M06 predicts that Ga2ScB3N6 (No. 189) (in the Ga2AlB3N6 lattice) has a calculated band gap of 3.0 eV.